First-principles data

1. Au₂ZnGeS₄ (space group I4̄2m, tetragonal): PET-MAD-S 1.6 (machine-learned potential) volume 21.0 Å³ per atom